Formula  Symmetry  Method  Remark  Mean electron mass [electron masses]
Sr2Sn4TeS5  C2  r2SCAN  -  0.48
Cs5AgI4  I4/mmm  r2SCAN+D4  -  0.52
LaBiAl2O6  R3  WC  doubtful  0.36
KCaCoH6  F-43m  LAK  -  0.86